compound & system & method & remark & adsorption energy, negative when adsorption is favourable [eV] \\
\hline
EtOH adsorbed on α-quartz SiO2(0001) with 9.7 geminal silanols per nm² & coverage 0.70 per nm², intact & r2SCAN+rVV10 & this method missed its lab check & -0.70 \\